With DD-r2SCAN, we obtain for N on O's site next to N on O's site in monoclinic HfO2 (P21/c) (on the O site with 3 Hf neighbours at a mean 2.08 Å and the O site with 3 Hf neighbours at a mean 2.08 Å, net spin 1 μB at charge +3 and 2 μB at charge +2, in a metastable form at charge +3) (remark: it has rearranged away from the named sites; the spin is unsure) a mass-weighted displacement ΔQ between the charge states (+3/+2) of 2.78 amu^½ Å and a largest displacement of an atom between the charge states (+3/+2) of 0.15 Å.
With r²SCAN, we obtain for a N dopant on an O site (N_O) in corundum (Al2O3) (total magnetic moment 1 μB for q = +4 and 0 μB for q = +3) (remark: it has rearranged away from the named sites; the same atoms are lower as another defect; an unsure charge correction; one charge would lose its carrier to a band) a mass-weighted displacement ΔQ between the charge states (+4/+3) of 1.77 amu^½ Å and a largest displacement of an atom between the charge states (+4/+3) of 0.22 Å.
With HSE06, we obtain for the H-O pair (H_i–O_N) in β-Si3N4 (at the N site with 3 Si neighbors (average distance 1.73 Å), spin moment 1 μB in the -1 charge state and 0 μB in the -2 charge state, with the -2 charge state in a metastable structure) (remark: one charge is never the lowest (negative U); the pair isn't bound at some charges) a mass-weighted displacement ΔQ between the charge states (-1/-2) of 2.64 amu^½ Å and a largest displacement of an atom between the charge states (-1/-2) of 0.28 Å.
Calculations on an Y dopant on a Si site (Y_Si) in 4H-SiC (at a cubic (k) Si lattice site, total spin moment 0 μB in the +1 charge state and 1 μB in the 0 charge state) with HSE06 (remark: the spin is unsure; may be a broken-symmetry spin state) yield a mass-weighted displacement ΔQ between the charge states (+1/0) of 1.59 amu^½ Å and a largest displacement of an atom between the charge states (+1/0) of 0.16 Å.
Calculations on the H-Fe pair (H_i–Fe_Ga) in GaN (net spin moment: 5 μB for charge +1, 4 μB for charge 0, metastable defect configuration for charge 0) with r²SCAN yield a mass-weighted displacement ΔQ between the charge states (+1/0) of 2.88 amu^½ Å and a largest displacement of an atom between the charge states (+1/0) of 0.30 Å.